Computed values

- initially bare Cu(111), after adsorbing 18.2 F per nm², removal of one surface atom as CuF(g), 0.66 nm² cell: r2SCAN+rVV10 (remark: not checked against measurements; a rebuilt layer, which a real surface needn't reach; an upper bound) removal energy of the most easily removed site found, with surface species providing any ligands 3.72 eV
- t-phase Hf₀.₅Zr₀.₅O₂ (P42/nmc) with 12.5% Y (cation-site basis) and 3.12% compensating O vacancies (O-site basis), epitaxially strained to the (111) plane of the polar phase at +2% biaxial strain, in its own lowest-energy orientation, single Hf₁₄Zr₁₄Y₄O₆₂ SQS: r2SCAN+rVV10 (remark: not checked against measurements; the tetragonal cell is distorted, and is tetragonal only on average) shortest cell edge in the pseudocubic setting 5.141 Å, intermediate pseudocubic lattice constant 5.153 Å, longest edge of the pseudocubic cell 5.201 Å
- Ni2Zn11 (I-43m): r2SCAN+rVV10//rev-vdW-DF2 (remark: not checked against measurements) E_form -0.17 eV/atom
- PF3 adsorbed on Si-terminated tetragonal MoSi2(112) precovered with 15.7 Si per nm², 1.65 nm² cell: optB88-vdW//rev-vdW-DF2 (remark: the same calculation in rev-vdW-DF2 missed its lab check on clean surfaces; the search may have missed a lower arrangement of the layer; the layer is metastable) E_ads (negative if bound) -0.54 eV
- the gas-phase reaction YCp3(NH3) → YCp3 + NH3: r2SCAN-D4//PBE0-D3(BJ) (remark: not checked against measurements) bond dissociation enthalpy at 298 K 78.4 kJ mol⁻¹
- MoO₂Cl₂(ads) on Mo(110): r2SCAN+rVV10//rev-vdW-DF2 (remark: the same calculation in rev-vdW-DF2 missed its lab check) E_ads (negative if bound) -5.57 eV, ΔE_form (ref. Mo(s), HCl(g), H₂O(g), H₂(g)) -5.89 eV
- P21/c ZrO₂ with 6.25% La on the cation sublattice, 1.56% compensating vacancies on the O sublattice and sequential dopant filling of adjacent (010) cation planes (indexed in the polar cell), relaxed lattice, Zr₃₀La₂O₆₃ simulation cell: HSE06 orientationally averaged static dielectric constant, clamped cell 20.3, smallest principal static relative permittivity, strain-clamped 17.3, intermediate principal static dielectric constant at constant strain 21.2, highest principal component of the static clamped-strain permittivity 22.4
- polar orthorhombic (Pca21) ZrO2 with Gd on 12.5% of the cation sites and compensating vacancies on 3.12% of the O sites, (001) film at 0% biaxial strain, one quasi-random Zr28Gd4O62 cell: r2SCAN+rVV10 (remark: a more distorted form of the stress-free polar phase is lower) average QTAIM atomic charge of Gd 2.22 e, average QTAIM atomic charge of Zr 2.68 e, average QTAIM atomic charge of O -1.35 e
- cubic gallium monoarsenide, phosphorus atom occupying a gallium lattice site (PGa), charge +2, atom: As with 1 P at 2.38 Å and 3 Ga at 2.53 Å, 2.4 Å from the defect: r2SCAN QTAIM atomic charge of As in the ground state -0.37 e, As Bader charge variation ΔQ with respect to the perfect lattice 0.30 e
- amorphous In-Ga-Zn oxide (In:Ga:Zn = 2:1:1), In atom (bonded to 5 O; 2.68 Å from the defect) at interstitial H (charge +1; as a hydroxyl; nearest metals Zn at 2.5 Å, In at 2.7 Å, In at 2.8 Å, In at 3.2 Å and In at 3.2 Å): LAK on r2SCAN geometries (remark: such values missed their lab check, which had only other elements; a learned potential made the glass) QCC C_Q for In-115 -176 MHz
- monoclinic hafnium(IV) oxide, vacancy-vacancy pair (VO–VHf), charge -1, spin 1/2, on the O site with 3 Hf at a mean 2.08 Å, about C1 symmetry, nucleus: Hf with 7 O at 2.04 to 2.26 Å, 4.6 Å from the atom with the most spin: DD-PBE0 on HSE06 geometries (remark: this charge is never the stable one) net unpaired spin inside the atomic Voronoi polyhedron 0.002 electrons
- gas-phase dissociative electron attachment e⁻ + Mo(iPrCp)2H2 → Mo(iPrCp)H2 + iPrCp⁻: ωB97M-V//ωB97X-D3(BJ) (remark: not checked against measurements) thermodynamic threshold energy at 0 K 3.24 eV
- reaction SiF* → F* + Si* on Si-terminated C54-TiSi2(111) precovered with 8.8 Si per nm², slab area 1.36 × 10⁻¹⁴ cm² per cell: harmonic transition-state theory on r2SCAN+rVV10//rev-vdW-DF2 (remark: the same calculation in rev-vdW-DF2 missed its lab check on clean surfaces' barriers) log₁₀ of the forward rate constant k_f (s⁻¹) at 200 °C 0.0, log₁₀ of the forward rate constant k_f (s⁻¹) at 300 °C 2.3, log₁₀ of the forward rate constant k_f (s⁻¹) at 400 °C 3.8, log10(k_rev/s⁻¹) at 300 °C, per site at unit coverages 3.5
- trigonal yttrium oxide fluoride, molybdenum atom occupying an yttrium lattice site (MoY): r2SCAN distance between Mo and its nearest neighbor O in the +3 charge state 1.79 Å, molybdenum displacement from the lattice site in the +3 charge state 0.27 Å, distance between Mo and its nearest neighbor O in the +2 charge state 1.83 Å, molybdenum displacement from the lattice site in the +2 charge state 0.23 Å, distance between Mo and its nearest neighbor O in the 0 charge state 2.09 Å, molybdenum displacement from the lattice site in the 0 charge state 0.20 Å
- amorphous WO3 with 4.1 OH per nm² (a model of tungsten's native oxide), inhibitor layer of acetic acid (bound by AcOH + OH* → C2H3O2* + H2O), 1.46 nm² cell: HSE06-D3(BJ)//r2SCAN+rVV10 (remark: r2SCAN+rVV10 missed its lab check on layers' densities and losses; another form might fill its gaps; one patch of a glass that a learned potential made) areal density at saturation (limit: no sites left, or further molecules bound more than 0.5 eV less strongly than the first) 2.7 molecules per nm²
- gas-phase dissociation Mg(OH)(OMe) → Mg(OH) + OCH3: r2SCAN-D4//ωB97X-D3(BJ) (remark: not checked against measurements) bond dissociation energy at 0 K 3.77 eV
- gaseous Cu(acac)(CO), name: (acetylacetonato)(carbonyl)copper: r2SCAN-D4//ωB97X-D3(BJ) (remark: not checked against measurements; the ion is at best metastable) EA (adiabatic) 0.07 eV, vertical electron detachment energy of the anion 0.52 eV
- gaseous AlH3(NEtMe2), name: (ethyldimethylamine)trihydridoaluminium (DMEAA): ωB97X-D3(BJ) center–ligand internuclear distance R(Al–H) 1.606 Å, Al–N interatomic distance 2.052 Å, θ_min(H–Al–H) 115 degrees, θ_max(H–Al–H) 117 degrees, minimum H-Al-N angle 99 degrees, ∠(H–Al–N)_max 104 degrees
- dissociation of adsorbed CpH into adsorbed Cp and H on Ni(111): optB88-vdW//rev-vdW-DF2 (remark: not checked against measurements) ΔE of reaction with adsorbates at infinite separation -0.58 eV
- gas-phase reaction TaO(NH2)3 → TaO(NH2)2 + NH2: CCSD(T)//PBE0-D3(BJ) (remark: not checked against measurements; a structure keeps a stray imaginary mode) bond dissociation enthalpy at 298 K 424.1 kJ mol⁻¹
- H-transfer step from adsorbed CH₂CCHCH to the Rh(111) surface, CH₂CCHCH* → CH₂CCHC* + H*: RPBE//rev-vdW-DF2 forward activation barrier from the adsorbed reactant 0.56 eV
- amorphous Ta₂O₅ surface bearing 4.7 OH groups per nm², reaction OH* + AcOH → OAc* + H2O (AcOH = acetic acid), 1.27 nm² supercell, gas pressure 10 Pa: transition-state theory on optB88-vdW//r2SCAN+rVV10 (remark: r2SCAN+rVV10 missed its lab check on sticking probabilities; an approximate top, which may be no true saddle; an upper limit; one patch of a glass that a learned potential made; the slab has a lower form; with estimated vibrations) log10 of the site-normalised net rate (s⁻¹) at 150 °C, parallel reactions not considered 2.7, log10 of the site-normalised net rate (s⁻¹) at 250 °C, parallel reactions not considered 4.4, log10 of the site-normalised net rate (s⁻¹) at 350 °C, parallel reactions not considered 4.4, log10 of the site-normalised net rate (s⁻¹) at 450 °C, parallel reactions not considered 4.4
- hafnium zirconate (Pc, No. 7), iron atom occupying a hafnium lattice site (FeHf), polar orthorhombic phase, Hf and Zr in alternate (001) planes, charge 0, spin 3, about C1 symmetry, nucleus: Zr with 7 O at 2.02 to 2.29 Å, 3.69 Å from the atom with the most spin: PBEsol on HSE06 geometries (remark: hardly checked against measurements for such a metal; a lower, rearranged state exists; not a gapped ground state in this method; the isotropic part is numerically unsure by about 3 MHz; the isotropic part lacks core polarization) isotropic ⁹¹Zr HFCC -1.83 MHz
- amorphous In-Zn-O with In:Zn = 5:1, O atom (bonded to 2 In and 2 Zn at 1.95 to 2.26 Å), quenched, defect-free, sample ID 1: r2SCAN with semicore states (remark: such values missed their lab check; a learned potential made the glass) ¹⁷O QCC (C_Q) 3.25 MHz